ωB97M-V/SMD//B3LYP-D4 with no outer waters run on [Co(C₁₀H₁₂N₂O₈)]⁻ anion in water, octahedral, singlet, ligand bound by 2 amine N and 4 carboxyl O; ligand, in any protonation state: ethylenediaminetetraacetate finished: intrinsic atomic orbital (IAO) charge of the Co atom = 1.35 e, intrinsic atomic orbital charge on the ethylenediaminetetraacetate ligand = -2.35 e